Simulation summary

| formula | symmetry | case | functional | remark | result | experiment |
|---|---|---|---|---|---|---|
| ScInGaAlN4 | Pm | - | GGA-PBEsol | - | average volume per atom 13 Å³ per atom | - |
| HfNbS4 | P2/m | sheet, 2 layers | LDA | - | WF 5.6 eV | - |
| TaS₂ (tantalum disulfide) | - | atomically thin sheet | r²SCAN | - | WF 5.2 eV | - |
| hexagonal ScHf₃ | P6₃/mmc | (0001) slab, d_slab = 7.6 Å | GGA-PBE | - | surface energy per unit area 1.7 J m⁻² | - |
| zincblende silicon carbide | - | (110) slab, film thickness: 7.7 Å, termination: H | PBE+D3(BJ) | - | valence band maximum below the vacuum level 5.1 eV | - |
| α-silicon nitride | P31c | neutral Si vacancy defect (VSi) (site 2 of 2), 28-atom supercell, N-rich conditions | PET-OMat-S (machine-learned potential) | - | formation energy 8.7 eV | - |
| cubic Sr₂ZnTeO₆ | Fm3̄m | - | revTPSS | - | E_f -2.1 eV atom⁻¹ | - |
| tetragonal TaNbN | P4/nmm | (100) slab, d_slab = 4.7 Å | r²SCAN | - | WF 3.8 eV | - |
| CsCl-type potassium iodide | - | (110) slab, d_slab = 6.1 Å | GGA-PBE | - | surface energy per unit area 0.1 J m⁻² | KI (Fm-3m): surface energy = 0.139 J/m² ((001) face, extrapolated to 0 K, cleavage or contact angle) |
| trigonal ordered Cd₀.₅Zn₀.₅O | P3m1 | - | HSE06 | - | calculated largest spacing between adjacent energy levels near the Fermi level 1.269 eV; calculated energy gap between occupied and unoccupied states 1.269 eV | - |
| monoclinic Ga₂Al₄PAs₅ | Cm | Sn-for-As substitution (SnAs) (site 1 of 5), site fraction 1/15 | PET-MAD-S 1.6 (machine-learned potential) | - | substitution energy E_sub 2.7 eV | - |
| orthorhombic ordered Ta₀.₅Nb₀.₅Co₃ | Amm2 | - | GGA-PBE | doubtful: the average over energy may be far from the value at the Fermi level itself, and can even change the other way | density of states within about 0.4 eV of the Fermi energy 1.122 states/eV per atom | - |